Simulation summary

amorphous Si89B6Ca5 oxynitride with 68% N was studied in r²SCAN+rVV10 (remark: a learned potential made the glass), where its optical relative permittivity ε_opt equals 3.40 and its static dielectric constant equals 7.23.
a-Zr0.63Hf0.32La0.05O1.975 was studied in r²SCAN+rVV10 (remark: a learned potential made the glass), where its optical relative permittivity ε_opt equals 4.55 and its static dielectric constant equals 23.0.
Within r²SCAN+rVV10, a-Ge0.23Si0.29Se0.24S0.24 (remark: a learned potential made the glass) is found to have an optical relative permittivity ε_opt of 7.61 and a static dielectric constant of 10.5.
Within r²SCAN+rVV10, a-Si0.54P0.29Ba0.17O1.975 (remark: a learned potential made the glass) is found to have an optical relative permittivity ε_opt of 2.39 and a static dielectric constant of 6.12.